Simulation summary

Compound & Case & Method & Remark & Result \\
\hline
α-quartz silica & H–F defect pair (H$_{\mathrm{i}}$–F$_{\mathrm{O}}$), charge 0, atom: O with 2 Si at 1.59 to 1.60 Å, 2.4 Å from the defect & DFT (r2SCAN) & - & ground-state Bader charge of O -1.62 e; Bader charge difference Δq of O (defective minus pristine crystal) 0.00 e \\
the reaction SiH3Cl* → SiH3* + Cl* on Si-terminated C49-TiSi2(021) (axes a < c < b) & - & RPBE//rev-vdW-DF2 & not checked against measurements & reaction energy with each species adsorbed separately -1.02 eV \\